DFT results

Cs2HfBrI5 [I4mm] / AM05 (remark: doubtful: it includes the strain energy of another functional's geometry) / enthalpy of formation: -1.4 eV atom⁻¹
BeCu$_2$SnTe$_4$ [#82], -2.4% [100] uniaxial strain / HISS / theoretical VBM–CBM gap: 1.2 eV
LuZr$_2$N$_3$ [#164] / optB88-vdW / theoretical VBM–CBM gap: 0.0 eV
ScZrSi$_4$ [#216] / r2SCAN-L / electronic density of states near the Fermi level (within about 0.2 eV): 0.694 states/eV per atom
strontium selenate [#88], -1.5% equibiaxial strain in (001) / r2SCAN meta-GGA / wavenumber of the lowest-lying optical phonon at the Brillouin zone centre (negative if imaginary): 101.4 cm^-1 / relative permittivity ε$_r$ (electronic contribution, averaged over directions): 2.974 / orientationally averaged refractive index in the long-wavelength limit: 1.725 / double refraction (n$_e$ − n$_o$): -0.013
Au$_2$GeO$_3$ [#9] / optB88-vdW / enthalpy of formation: -0.6 eV atom⁻¹
NaHgPS$_4$ [#82] / DFT (PBEsol) (remark: without LO-TO splitting) / maximum zone-center phonon frequency (no LO-TO splitting): 535 cm^-1
HgZnS2 [P3m1] / Stillinger-Weber (force field) / single-crystal elastic constant C44: 22.73 GPa / Voigt-Reuss-Hill Poisson ratio ν$_{VRH}$: 0.353 / longitudinal sound velocity v$_l$ (polycrystalline): 4.474 km s⁻¹ / polycrystalline transverse sound velocity: 2.133 km s⁻¹ / Debye temperature Θ$_D$ from the average sound velocity: 253.7 K